crystal & symmetry & system & functional & remark & result \\
\hline
the reaction AlI3* → AlI2* + I* on Al-terminated Al3Ti(110) precovered with 6.4 I per nm² & - & 1.4 nm² cell & harmonic transition-state theory on rev-vdW-DF2 & this method missed its lab check on clean surfaces' barriers; the layer rearranges into a higher form than its reference, and a lower one may exist; an adsorbed state may be short-lived; it may split as it lands; the layer has a lower arrangement that the search missed; the surface itself rearranges; only an estimate, as no saddle converged; may be too fast, as any rise to the separated fragments isn't counted; the reactant is unbound in this method, so this means little & log10 of the forward rate constant in s⁻¹ at 200 °C 4.7; log10 of the forward rate constant in s⁻¹ at 300 °C 6.0; log10 of the forward rate constant in s⁻¹ at 400 °C 6.9 \\
ordered Hf0.5Zr0.5O2 & No. 7 & Ta–N defect pair (Ta_Hf–N_O), polar orthorhombic phase, Hf and Zr in alternate (001) planes, charge -1, spin 1/2, on the O site with 2 Hf and 2 Zr at a mean 2.19 Å, about C1 symmetry, nucleus: N with 1 Ta at 2.03 Å, 2 Zr at 2.09 to 2.19 Å and 1 Hf at 2.21 Å, part of the defect, 2.03 Å from the atom with the most spin & PBEsol on HSE06 geometries & - & isotropic hyperfine parameter A_iso of ¹⁴N -1.42 MHz; ¹⁴N anisotropic hyperfine constant b (A∥ = a + 2b) 0.86 MHz; ¹⁴N nuclear quadrupole coupling constant 0.80 MHz; net spin within the atom's Voronoi cell 0.017 electrons \\
amorphous indium-zinc oxide (2:1 In:Zn) & - & In atom (bonded to 6 O; 3.66 Å from the defect) at interstitial H (charge -1; as H on metal; nearest metals Zn at 1.9 Å, In at 2.0 Å, Zn at 2.1 Å, Zn at 2.8 Å and In at 3.3 Å) & LAK on r²SCAN geometries & such values missed their lab check, which had only other elements; a learned potential made the glass; usually not the lowest form at this charge & ¹¹⁵In quadrupole coupling C_Q (eQV_zz/h) -265 MHz \\
individual oxygen adatom on the surface of monolayer 1T-PtSe2 & - & - & r²SCAN+rVV10 & - & shortest distance to an Se atom at the most stable adsorption site 1.64 Å; adatom z coordinate at its ground-state site, with the clean surface's topmost atom at z = 0 1.51 Å; Bader charge at the preferred adsorption site -0.94 e; size of the adatom's Hirshfeld spin moment at its lowest-energy binding site 0.00 μB \\
POF3 adsorbed on Rh(100) & - & - & rev-vdW-DF2 & - & ΔE_ZPE upon adsorption -0.03 eV; net atoms-in-molecules (AIM) charge of the adsorbate -0.74 e; adsorption-induced work function shift Δφ for a surface area of 1.16 nm² per adsorbate 0.65 eV; maximum harmonic vibrational wavenumber of the adsorbate 776 cm-1 \\
orthorhombic silicon carbodiimide nitride (Si2CN4) & No. 41 & Mo substituting for Si & DFT (r2SCAN) & the spin is unsure & local magnetic moment on the Mo atom in charge state 0, within its PAW sphere 1.58 μB; local magnetic moment on the Mo atom in charge state -1, within its PAW sphere 2.43 μB; local magnetic moment on the Mo atom in charge state -3, within its PAW sphere 0.84 μB \\
bare Ni(111) & - & ordered monolayer of the sulfonic acid C6H6O3S (R-SO3H → RSO3* + ½ H2, R = phenyl), 3.21 molecules per nm², 1 per cell & BEEF-vdW on rev-vdW-DF2 geometries & not checked against measurements & reaction energy per molecule relative to the uncoated surface and gas-phase molecules (negative = favorable) -0.98 eV; bare-substrate work function 5.28 eV \\
hexagonal palladium silicide (Pd2Si) & No. 189 & Au solute, element-rich limits at μ_i = μ_i(pure element) or where a vacancy formation energy reaches zero, other compounds neglected & optB86b-vdW on r²SCAN geometries & the same calculation in r2SCAN missed its lab check & Q (V_Pd mechanism, equilibrium, Pd-rich, from the most stable site) 3.61 eV; equilibrium activation energy Q for diffusion via Pd vacancies in the Si-rich limit, measured from its lowest-energy site 1.60 eV \\
amorphous InGaZnO4 & - & O atom (neighbours Ga at 1.82 Å (which has 4 O), Zn at 1.97 Å (4 O), In at 2.12 Å (5 O); 4.28 Å from the defect) at an O vacancy holding one H (charge 0; as H on metal; the missing O was bonded to 1 In, 2 Ga and 1 Zn; nearest metals Ga at 1.8 Å, Zn at 2.1 Å, In at 2.3 Å, Ga at 2.4 Å and In at 3.3 Å) & HSE06 on r²SCAN geometries & a learned potential made the glass; it may ionize in a larger cell; this form is never the stable one in HSE06 & integrated s spin density within the atom's PAW sphere 0.007 electrons; p contribution to the atom's net spin in its projector augmented-wave (PAW) sphere 0.048 electrons \\
cluster of 4 nickel atoms on the otherwise adsorbate-free (110) face of rutile TiO2 & - & most stable flat-lying geometry & r²SCAN+rVV10 & depends on the slab's thickness & min. d(Ni–Ni), intracluster 2.35 Å; shortest adsorbate–O(surface) distance 1.97 Å; cluster net charge from Bader analysis 1.46 e; net Hirshfeld spin moment of the cluster 3.2 μB; E_adh, frozen free-cluster reference (positive = bound) 6.03 eV \\
amorphous InGaZnO_x (In/Ga/Zn molar ratio 2/1/2) & - & O atom (bonded to 1 In, 1 Ga and 2 Zn; 2.15 Å from the defect) at an O vacancy (charge +2; the missing O was bonded to 1 In, 1 Ga and 1 Zn; nearest metals Ga at 1.9 Å, Zn at 2.0 Å, In at 2.6 Å, Ga at 3.3 Å and Ga at 3.3 Å) & LAK on r²SCAN geometries & such values missed their lab check; a learned potential made the glass; includes a lasting rearrangement of the glass & C_Q(¹⁷O) 2.83 MHz \\
ZrO2, tetragonal, S.G. P42/nmc & - & in-plane cell vectors of the polar phase's (011) plane scaled by 0% biaxial strain, own orientation of lowest energy & HSE06 on r²SCAN+rVV10 geometries & the same calculation in r2SCAN+rVV10 missed its lab check & relative energy with respect to the ferroelectric Pca2_1 film 36.9 meV per formula unit \\
amorphous Ta2O5 with 4.7 OH per nm² & - & reaction O-Ti(NMe2)3* + H2O → O-Ti(NMe2)2(OH)* + HNMe2 (co-reactant's ligand exchange; following O-H* + Ti(NMe2)4 → O-Ti(NMe2)3* + HNMe2; the grafted Ti is bonded to two O and one OH of the surface), 1.27 nm² cell & r²SCAN+rVV10 & not checked against measurements; one patch of a glass that a learned potential made & adsorption energy before reaction, E(adsorbed) − E(separated) -0.88 eV; best-site reaction energy including product desorption, from separated reactants to separated products (best of the sites found) -1.16 eV \\
subsurface interstitial S under the Si-terminated NiSi2(111) surface & - & 2.0 S atoms/nm², most stable site up to 2.58 Å deep & BEEF-vdW on rescaled rev-vdW-DF2 geometries & the same calculation in rev-vdW-DF2 missed its lab check on pure metals; a host atom moved far off its site; metastable, as a structure with a displaced host atom lies lower & S incorporation energy referenced to gaseous H2S minus H2 (negative means exothermic) 2.90 eV; energy relative to adsorbed S 3.77 eV \\
the aqueous cleavage of the Si-N bond of SiF2-NH in the ring SiF2NH(SiH2NH)3 (a cluster model of silicon nitride) by OH⁻ & - & 3 further explicit waters, etchant at 1 mol/L, associative path & LC-ωPBE-D3(BJ)/SMD//B3LYP-D4 & this method missed its lab check & relative free energy of the product complex (PC) at 25 °C, with the sum of the isolated reactants set to zero -61.6 kJ/mol \\
In on Si's site with added H near the interface of Si3N4 on Si(001) & - & 3.9 Å into the Si from interface 1 & DFT (r2SCAN) & one site in one model; not checked against measurements & reaction energy ΔE for passivation with a reservoir of H2 molecules (Fermi level in the middle of the silicon band gap, negative when exothermic) -0.42 eV \\